Computed values

Calculations on Be on the Al site (BeAl) in zinc-blende AlP (F-43m, cubic) (in the q = -1 charge state) with PBEsol (partly with r2SCAN force constants) + T-matrix (remark: not checked against measurements; the defect's scattering is probably a little low; a weak resonance can come from the cell's size) yield a resonant frequency of phonon–defect scattering of 5.9 THz.

Calculations on Fe on C's site in 3C-SiC (F-43m) (charge +1, 1 unpaired electron, Fe relaxed off the site, like an interstitial beside a vacancy) with HSE06 (partly with r2SCAN force constants) + T-matrix (remark: not checked against measurements; the defect's scattering is probably a little low; a weak resonance can come from the cell's size; leaves out scattering by the defect's spin or reorientation; from a small supercell, whose images affect the defect strongly) yield a resonant frequency of phonon–defect scattering of 3.8 THz.